Computed values

formula, symmetry, case, functional, remark, result
Cu, Fm-3m, "F trapped at a vacancy, F next to 12 Cu, including the vacancy's formation, F taken from HF with release of H2", PBEsol on rescaled r2SCAN geometries, not checked against measurements, solution energy (without zero-point energy) 2.44 eV
CoAl, Pm-3m, "B trapped at a vacancy of Al, B next to 8 Co and 6 Al, including the vacancy's formation, B taken from α-rhombohedral B, removed Al referred to the pure element", PBEsol on rescaled r2SCAN geometries, "not checked against measurements; run without spin, though r2SCAN would give the crystal moments", solution energy (without zero-point energy) 1.92 eV
RhAl, Pm-3m, "interstitial N, most stable site, N taken from N2 gas", r2SCAN+rVV10 on rescaled r2SCAN geometries, not checked against measurements, solution energy (without zero-point energy) 2.88 eV; solution energy (with zero-point energy from r2SCAN) 2.90 eV
cubic Al3Sc, Pm-3m, silicon on the aluminum site, optB86b-vdW on r2SCAN geometries, not checked against measurements, solution energy (against bulk Si and bulk Al) 0.31 eV
TiC, Fm-3m, "Mn on C's site, rich limits set by the pure elements or spontaneous vacancies, ignoring other compounds", RPBE on r2SCAN geometries, not checked against measurements, "solution energy (Ti-rich, Mn from bulk Mn) 4.49 eV; solution energy (C-rich, Mn from bulk Mn) 4.99 eV"
interstitially incorporated Cu in amorphous Si4O5N2, -, "charge +1, Fermi level at mid-gap, mean over cells' lowest sites", DD-PBE0 on r2SCAN geometries, not checked against measurements; a learned potential made the glass, solution energy (against a free Cu atom) -2.16 eV
interstitial Ga atom in organosilicate glass (SiCOH) with 25% CH2 bridges, -, "charge +3, Fermi level at mid-gap, mean over cells' lowest sites", r2SCAN+rVV10 on r2SCAN geometries, not checked against measurements; the glass is a bond-switching model, solution energy (against bulk Ga) 7.58 eV; solution energy (against a free Ga atom) 4.55 eV
amorphous SiO2 (densified), -, "one CO2 molecule, at one cell's lowest site, centred 2.53 Å from the nearest atom of the undisturbed glass, closest contact C to O 2.66 Å", r2SCAN+rVV10, not checked against measurements; the glass is a bond-switching model, "solution energy (from the free gas, negative if bound) -0.24 eV; zero-point correction to the solution energy 0.04 eV"
amorphous Al2O3, -, "one H2 molecule, at one cell's lowest site, centred 2.56 Å from the nearest atom of the undisturbed glass, closest contact H to O 2.28 Å", r2SCAN on r2SCAN+rVV10 geometries, not checked against measurements; a learned potential made the glass, "solution energy (from the free gas, negative if bound) 0.20 eV"
isolated Mo atom dissolved interstitially in a-C:H (H atomic fraction 36%), -, "charge +1, Fermi level at mid-gap, mean over cells' lowest sites", DD-PBE0 on r2SCAN geometries, not checked against measurements; the glass is a bond-switching model, solution energy (against a free Mo atom) -1.98 eV
tetragonal TiAl, P4/mmm, "hydrogen interstitial, most stable site, H next to 2 Al and 4 Ti, H taken from H2 gas", PBEsol on rescaled r2SCAN geometries, "not checked against measurements; run without spin, though r2SCAN would give the crystal moments", solution energy (without zero-point energy) -0.26 eV; solution energy (with zero-point energy from r2SCAN) -0.23 eV
hydrogenated amorphous silicon carbide (SiC:H) with 42% H (modelled as Si40C44H60), -, "one Kr atom, at one cell's lowest site, centred 2.82 Å from the nearest atom of the undisturbed glass, closest contact Kr to H 2.84 Å", PBE0-D3(BJ) on r2SCAN+rVV10 geometries, not checked against measurements; the glass is a bond-switching model, "solution energy (from the free gas, negative if bound) -0.36 eV"
single In impurity atom in fluorosilicate glass (FSG) (SiOF) with 7% F, -, "charge +3, Fermi level at mid-gap, mean over cells' lowest sites", DD-PBE0 on r2SCAN geometries, not checked against measurements; the glass is a bond-switching model, solution energy (against a free In atom) 3.34 eV
interstitially incorporated Ru in amorphous HfAl2O5, -, "charge +4, Fermi level at mid-gap, mean over cells' lowest sites", PBEsol on r2SCAN geometries, not checked against measurements; a learned potential made the glass; the glass settled further in some cells, solution energy (against bulk Ru) 5.29 eV; solution energy (against a free Ru atom) -2.48 eV
trigonal Ta2C, P-3m1, "cobalt on the tantalum site, rich limits set by the pure elements or spontaneous vacancies, ignoring other compounds", RPBE on r2SCAN geometries, not checked against measurements, "solution energy (Ta-rich, Co from bulk Co) 2.51 eV; solution energy (C-rich, Co from bulk Co) 1.52 eV"
interstitially incorporated Cu in amorphous La2Hf2O7, -, "charge 0, mean over cells' lowest sites", DFT (r2SCAN), not checked against measurements; a learned potential made the glass; charge or spin leaves the guest in some cells, solution energy (against bulk Cu) 2.37 eV; solution energy (against a free Cu atom) -1.53 eV
TaN, P-6m2, "interstitial B, most stable site, B takes a site of N and pushes that atom out, B next to 1 N, host N displaced off the lattice sites, B taken from B2H6 with release of H2", DFT (r2SCAN), not checked against measurements, solution energy (without zero-point energy) 5.67 eV; solution energy (with zero-point energy) 5.36 eV
extra Zn atom in amorphous SiOₓ with x = 1.5, -, "charge 0, mean over cells' lowest sites", DD-PBE0 on r2SCAN geometries, not checked against measurements; the glass is a bond-switching model, solution energy (against a free Zn atom) 0.15 eV
an extra Na atom in amorphous In2O3, -, "charge +1, Fermi level at mid-gap, mean over cells' lowest sites", DD-PBE0 on r2SCAN geometries, not checked against measurements; a learned potential made the glass, solution energy (against a free Na atom) -3.54 eV
amorphous SiOₓ with x = 1.75 (modelled as Si40O70), -, "one H2O molecule, at one cell's lowest site, centred 2.5 Å from the nearest atom of the undisturbed glass, closest contact H to O 1.88 Å", r2SCAN+rVV10, not checked against measurements; the glass is a bond-switching model, "solution energy (from the free gas, negative if bound) -0.61 eV; zero-point correction to the solution energy 0.10 eV"
an extra Ti atom in amorphous Ti42Si8N50, -, "relaxed from the largest voids, mean over sites", DFT (r2SCAN), not checked against measurements; a learned potential made the glass, solution energy (against bulk Ti) -1.55 eV
cubic Pd, Fm-3m, "S trapped at a vacancy, S next to 8 Pd, including the vacancy's formation, S taken from H2S with release of H2", r2SCAN+rVV10 on rescaled r2SCAN geometries, "not checked against measurements; run without spin, though r2SCAN would give the crystal moments", solution energy (without zero-point energy) 0.09 eV; solution energy (with zero-point energy from r2SCAN) -0.02 eV
"amorphous SiO2 (OH/Si = 1/6, modeled as Si36O75H6)", -, "one H2 molecule, at one cell's lowest site, centred 2.94 Å from the nearest atom of the undisturbed glass, closest contact H to O 2.71 Å", r2SCAN on r2SCAN+rVV10 geometries, not checked against measurements; the glass is a bond-switching model, "solution energy (from the free gas, negative if bound) -0.03 eV"
an extra Al atom in amorphous SiOₓ with x = 1.5, -, "charge +1, Fermi level at mid-gap, mean over cells' lowest sites", HSE06 on r2SCAN geometries, not checked against measurements; the glass is a bond-switching model, solution energy (against a free Al atom) -1.68 eV
hexagonal Co, P63/mmc, "B trapped at a vacancy, ferromagnetic, B next to 12 Co, including the vacancy's formation, B taken from α-rhombohedral B", r2SCAN on rescaled RPBE geometries, not checked against measurements; this functional tends to overestimate metals' moments, solution energy (without zero-point energy) 0.94 eV
one excess Pb atom in methyl-terminated silicate glass (SiCOH) having 2 methyl groups per 3 Si atoms, -, "charge +2, Fermi level at mid-gap, mean over cells' lowest sites", DD-PBE0 on r2SCAN geometries, not checked against measurements; the glass is a bond-switching model, solution energy (against a free Pb atom) -0.26 eV
trigonal Ta2N, P-31m, "Cl trapped at a vacancy of N, the lowest of the inequivalent N sites, Cl next to 6 Ta, including the vacancy's formation, Cl taken from HCl with release of H2, removed N referred to the pure element", PBEsol on rescaled r2SCAN geometries, not checked against measurements, solution energy (without zero-point energy) 6.91 eV; solution energy (with zero-point energy from r2SCAN) 6.93 eV
organosilicate glass (SiCOH) with CH2 as a quarter of its bridges (modelled as Si32C16O48H32), -, "one CH4 molecule, at one cell's lowest site, centred 2.81 Å from the nearest atom of the undisturbed glass, closest contact H to H 2.49 Å", r2SCAN+rVV10, not checked against measurements; the glass is a bond-switching model, "solution energy (from the free gas, negative if bound) -0.29 eV; zero-point correction to the solution energy 0.03 eV"
"interstitial Bi atom in amorphous hydrogenated silicon carbonitride, a-SiCN:H, containing 39 at.% H", -, "charge -1, Fermi level at mid-gap, mean over cells' lowest sites", HSE06 on r2SCAN geometries, not checked against measurements; the glass is a bond-switching model, solution energy (against a free Bi atom) -0.04 eV
an extra Ag atom in amorphous As2Se3, -, "charge +1, Fermi level at mid-gap, mean over cells' lowest sites", DFT (r2SCAN), not checked against measurements; a learned potential made the glass; the guest binds to a flaw of the glass in some cells, solution energy (against bulk Ag) 0.04 eV; solution energy (against a free Ag atom) -2.83 eV
hydrogenated amorphous silicon carbonitride (SiCN:H) with 39% H (modelled as Si36N22C28H54), -, "one H2O molecule, at one cell's lowest site, centred 2.08 Å from the nearest atom of the undisturbed glass, closest contact H to H 1.69 Å", r2SCAN on r2SCAN+rVV10 geometries, "not checked against measurements; the glass is a bond-switching model; for the intact gas, which may also react with the glass", "solution energy (from the free gas, negative if bound) -0.32 eV"
an extra Ca atom in amorphous Si4O5N2, -, "charge 0, mean over cells' lowest sites", HSE06 on r2SCAN geometries, not checked against measurements; a learned potential made the glass, solution energy (against a free Ca atom) -3.75 eV